formula & space group & case & theory & remark & result \\
\hline
amorphous HfO2 with 6.7 OH per nm² & - & surface O atom (bonded to H and Hf, and to Ta of the adsorbate; donating an H bond to O; 1.7 Å below the adsorbate-free surface's top heavy atom) beside the adsorbed product of the step O-H* + TaCl5 → O-TaCl4* + HCl, coverage 0.84 per nm² & r2SCAN on r2SCAN+rVV10 geometries & one small patch, and a learned potential made the glass; the product may have lower forms & Q_Bader of O (ground state) -1.33 e; net Bader charge of the core-ionized oxygen atom, core-hole charge included -0.89 e \\
wet-etch step cleaving the Ge-H bond of GeH2(GeH3)-H (Ge cluster model) with OH⁻ and N(CH3)4⁺ in water & - & direct mechanism with no adduct intermediate, 3 additional explicit waters, preformed etchant complex at 1 mol/L & ωB97M-V/C-PCM//B3LYP-D4 & this method missed its lab check; the change with temperature is unreliable; rough, as its top isn't a saddle; ωB97M-V's barriers for Ge and SiGe are far above those from measured etch rates & decadic logarithm of the Eyring–Polanyi rate per bond in s⁻¹ at 80 °C with the pre-formed etchant complex at 1 mol dm⁻³ -5.8 \\
tetragonal magnesium difluoride (MgF2) & P42/mnm & rutile-type, tension parallel to [001] (other stress components fully relaxed) & DFT-r2SCAN & past the first instability in r2SCAN & ε_trans along [100] at ε_axial = +20% -4.4 %; ε_trans along [100] at ε_axial = +22.5% -4.8 %; ε_trans along [100] at ε_axial = +25% -5.1 %; ε_trans along [100] at ε_axial = +27.5% -5.4 %; ε_trans along [100] at ε_axial = +30% -5.7 %; ε_trans along [100] at ε_axial = +32.5% -5.9 % \\
a-In-Zn-O (cation ratio In:Zn = 2:1) & - & O atom (bonded to 2 In and 2 Zn; 3.82 Å from the defect) at interstitial H (charge -1; as a hydroxyl; nearest metals Zn at 2.3 Å, In at 2.5 Å, In at 2.7 Å, In at 2.8 Å and In at 2.9 Å) & DFT-r2SCAN & not checked against measurements; a learned potential made the glass; it may ionize in a larger cell; metals trap two of the electrons, and in HSE06 such forms are almost never as stable as charge +1; without the cell's charged background, about 0.2 eV higher per unit of positive charge; with the core hole its sign may differ & O 1s binding energy shift without final-state effects, relative to the O average in the defect-free film 0.28 eV; initial-state O 1s core-level binding energy shift relative to the same atom in the defect-free structure 0.14 eV \\
hydrogen-passivated (2×1) reconstruction of the silicon (001) surface, outside the reaction site & - & reaction SiH3Cl(g) → SiH2Cl* + H* (dissociative adsorption) at neighbouring atoms of two dimers in one row (bare Si and bare Si), 2.36 nm² surface cell & HSE06-D3(BJ)//r2SCAN+rVV10 & not checked against measurements & reactant adsorption energy (negative if bound) -0.49 eV; energy of the product relative to the separated reactants -2.68 eV \\
zinc-blende gallium monoarsenide & F-43m & complex of C at the As position and an As-site vacancy (C_As–V_As), net spin moment: 1 μB for charge -1, 0 μB for charge -2 & DFT-HSE06 & one charge is never the lowest (negative U); the pair isn't bound at some charges; one vibration describes it poorly; such values missed their lab check & dimensionless Huang–Rhys coupling constant S for the defect relaxing in charge state -1 from its charge -2 geometry 64; effective vibrational energy ħΩ of the charge -1 state along the -1/-2 configuration coordinate 10 meV; dimensionless Huang–Rhys coupling constant S for the defect relaxing in charge state -2 from its charge -1 geometry 34; effective vibrational energy ħΩ of the charge -2 state along the -1/-2 configuration coordinate 13 meV; full width at half maximum of the emission band at 0 K for hole capture at charge -2 0.11 eV \\
a shorted capacitor of polar (Pca21) HfO2 (001) between Ti-ended TiN(111) electrodes & - & 8 cation planes thick, rock-salt TiN strained to fit the film, abrupt single-domain model, polarization counted from cubic fluorite, with 1 O removed for each outermost cation at its top interface & PBEsol with a finer k-mesh on r2SCAN+rVV10 geometries & not checked against measurements; an energy is sensitive to spin & areal energy difference ΔE/A (polarised up minus polarised down) -0.12 J m-2 \\
diamond-cubic Ge & Fd-3m & Si on Ge's site next to Si on Ge's site, at the measured lattice, charge 0, D3d symmetry, local vibrational mode: the 2nd highest of 3, shared by the defect's Si and Si, 2-fold degenerate & DFT-HSE06 & - & harmonic vibrational frequency (64-site supercell, single k-point) 388 cm⁻¹ \\
single Ru adatom at a B step (with a triangular microfacet) of Ru(0001), with Ta in every third edge site & - & - & transition-state theory on r2SCAN+rVV10 with PBEsol's prefactor & this method missed its lab check on barriers; the program warned about an electronic state; the slab's magnetism may be an artefact; the added element's arrangement is assumed & hop frequency per pathway on the terrace at 25 °C 300 s⁻¹; hop frequency per pathway on the terrace at 100 °C 32000 s⁻¹; hop frequency per pathway on the terrace at 250 °C 6.6e+06 s⁻¹; hop frequency per pathway on the terrace at 400 °C 1.3e+08 s⁻¹ \\
decomposition of AlH(CH3)2* to Al(CH3)2* + H* on the Al/Rh termination of RhAl(110) in the presence of preadsorbed aluminum (15.8 atoms/nm²) & - & surface cell area 1.01 nm² & r2SCAN+rVV10//rev-vdW-DF2 & the same calculation in rev-vdW-DF2 missed its lab check on clean surfaces' barriers; the surface itself rearranges & forward barrier E_a,fwd, referenced to the adsorbed reactant 0.36 eV; reverse activation barrier from the separately adsorbed products 0.09 eV; apparent activation energy relative to the gas-phase reactant -1.18 eV \\
TiI4 adsorbed on Al-terminated γ-TiAl(110) precovered with 3.7 CH3CH(CH2)CH3 per nm² & - & 1.37 nm² cell & rev-vdW-DF2 & the surface itself rearranges; an adsorbed state may be short-lived; may include a further rebuilding of the surface & net Bader charge of the adsorbate -0.32 e; work function change upon adsorption, ΔΦ 0.44 eV; ω_max of the adsorbate (harmonic) 306 cm⁻¹ \\
pre-reaction complex of the gas-phase protolysis Zr(NH2)2Cl2 + NH3 → Zr(NH2)3Cl + HCl & - & spin singlet & PW6B95-D3(BJ)//ωB97X-D3(BJ) & not checked against measurements & H − H(separated reactants) at 298 K -72.3 kJ mol⁻¹ \\
adsorbed CH3CH2CH → adsorbed CH3CH2C + adsorbed H on η2-CuAl(001) with Al/Cu termination, lattice axes labelled so that b < c < a & - & - & harmonic transition-state theory on RPBE//rev-vdW-DF2 & - & log10 of the rate constant of the forward reaction in s⁻¹ at 200 °C -4.4; log10 of the rate constant of the forward reaction in s⁻¹ at 300 °C -1.3; log10 of the rate constant of the forward reaction in s⁻¹ at 400 °C 0.9; log10 k_b (s⁻¹ per site, unit coverages) at 300 °C 3.0 \\
interstitial H in amorphous In-Sc-O with an In/Sc atomic ratio of 5/1 & - & averaged over sites & DFT-r2SCAN & a learned potential made the glass; not checked against measurements; the RPA puts such levels lower in energy & +1/-1 charge-state transition level measured downward from the CBM (non-hydride configurations excluded at -1) -1.10 eV \\
a-InGaZnO (In:Ga:Zn = 1:3:6) & - & O atom (bonded to 1 Ga and 2 Zn; 3.93 Å from the defect) at an O vacancy with one H 2.9 Å away (charge -1; as H on metal; the missing O was bonded to 1 Ga and 2 Zn; the metals nearest to the vacant site are Ga at 1.5 Å, Zn at 1.7 Å, Zn at 1.8 Å, Zn at 2.7 Å and Ga at 3.3 Å) & LAK on r2SCAN geometries & such values missed their lab check; a learned potential made the glass; metals trap two of the electrons, and in HSE06 such forms are almost never as stable as charge +1 & NQCC C_Q for ¹⁷O 5.16 MHz \\
monoclinic ZrO2 & P21/c & C on O's site next to Ta on Zr's site, charge 0, spin 1/2, on the O site with 4 Zr at a mean 2.21 Å, about C1 symmetry, nucleus: Zr with 6 O at 2.04 to 2.29 Å and 1 C at 2.35 Å, 2.35 Å from the atom with the most spin & PBEsol on HSE06 geometries & this charge is never the stable one & site spin magnetisation (Voronoi-cell integration) 0.073 electrons \\
β-trisilicon tetranitride & - & C at the Si position (C_Si), net spin moment: 1 μB for charge -3, 0 μB for charge -4 & HISS & one charge is never the lowest (negative U); it has rearranged away from the named sites; the same atoms are lower as another defect; an unsure charge correction; such values missed their lab check & full width at half maximum of the emission band at 0 K for hole capture at charge -4 0.65 eV \\
clean α-Al2O3(0001) surface & - & surface Al atom (bonded to 5 O; 1.5 Å below the adsorbate-free surface's top heavy atom; one of 2 alike) beside reacted WCl6 (split into Cl5OW (with O from the slab, on Al) and Cl (on Al)), adsorbed at an areal density of 0.73/nm² & r2SCAN+rVV10 & other products may be lower & shortest Al–O bond length 1.78 Å; largest bond length d(Al–O) 1.89 Å \\
ordered Hf0.5Zr0.5O2 & Pc & complex of Ga at the Hf position and W at the Hf position (Ga_Hf–W_Hf), polar orthorhombic phase, Hf and Zr in alternate (001) planes, charge -1, spin 1, about C1 symmetry, nucleus: Zr with 7 O at 2.08 to 2.29 Å, 3.38 Å from the atom with the most spin & DD-PBE0 on HSE06 geometries & hardly checked against measurements for such a metal; the isotropic part is numerically unsure by about 3 MHz; the isotropic part lacks core polarization & ⁹¹Zr Fermi contact term A_iso -6.41 MHz \\
clean GaAs(111)B-2×2 & - & neutral Ge atom on Ga's site, 1.66 nm² cell & HSE06-D3(BJ)//r2SCAN+rVV10 & r2SCAN+rVV10 missed its lab check; includes a rearrangement of the surface & 6th-to-2nd-layer segregation energy, negative when segregation is favoured -0.30 eV \\
bare (111)-oriented Ir & - & band of the bend of CH bonded to two C, Ir and Pt (mixed with the rock of CH2 bonded to C and Ir; the 5th highest in wavenumber of 5 such; 3 modes per cell) at the reacting site after the step Pt(MeCp)Me3 → C9H15Pt* + H* (Pt(MeCp)Me3 dissociates at a C-H bond of the ring's methyl), cell area 1.0 nm² & r2SCAN+rVV10 & such values missed their lab check in r2SCAN+rVV10; the product may have lower forms & harmonic frequency ω of the band's lowest-frequency mode 759 cm⁻¹; maximum harmonic wavenumber among the band's modes 796 cm⁻¹ \\
a-InGaZnO (In:Ga:Zn = 1:1:4) & - & O atom (bonded to 1 In, 1 Ga and 3 Zn; to 1 In, 1 Ga and 2 Zn without the defect; 3.49 Å from the defect) at interstitial H (charge +1; as a hydroxyl; nearest metals Zn at 2.4 Å, Zn at 2.4 Å, Zn at 2.5 Å, Zn at 2.7 Å and In at 2.7 Å) & DFT-r2SCAN & not checked against measurements; a learned potential made the glass; without the cell's charged background, about 0.2 eV higher per unit of positive charge; with the core hole its sign may differ & O 1s binding energy shift without final-state effects, relative to the O average in the defect-free film 0.08 eV; initial-state O 1s core-level binding energy shift relative to the same atom in the defect-free structure 0.03 eV \\
gaseous RhCl(PF3) & - & name: chloro(trifluorophosphine)rhodium & G0W0@ωB97X-D3(BJ)//ωB97X-D3(BJ) & not checked against measurements; a ground state's spin is unsure & ionisation energy of occupied level 19, counted from the highest, degenerate levels grouped 23.4 eV; ionisation energy of occupied level 20, counted from the highest, degenerate levels grouped 39.2 eV; ionisation energy of occupied level 21, counted from the highest, degenerate levels grouped 40.7 eV \\
4H-SiC & P63mc & Cl on C's site next to vanadium (V, which isn't a vacancy) on Si's site, 4H polytype, charge 0, spin 1, on the quasi-cubic site of C and the quasi-cubic site of Si, about Cs symmetry, nucleus: Cl with 2 Si at 2.23 to 2.24 Å and 1 V at 2.35 Å, part of the defect, 2.35 Å from the atom with the most spin & DD-PBE0 on HSE06 geometries & - & ³⁵Cl nuclear quadrupole coupling constant e²qQ/h 20.3 MHz; site spin magnetisation (Voronoi-cell integration) 0.037 electrons \\